DFT results

| Formula | Space group | System | Method | Result |
|---|---|---|---|---|
| Co2 Lu1 Ni1 | P4/mmm | - | PBEsol+SOC | computed electronic band gap 0.0 eV |
| Ir1 Mn8 | I4/mmm | lattice fixed to that of IrNi8 | HSE | N(E) within ~0.2 eV of EF 0.756 states/eV per atom |
| CrPt2Cd | P4/mmm | - | SevenNet-l3i5 (machine-learned potential) | formation energy -0.3 eV per atom |
| Co1 O4 Ti1 V1 | Cm | - | EV93 | computed electronic band gap 0.0 eV |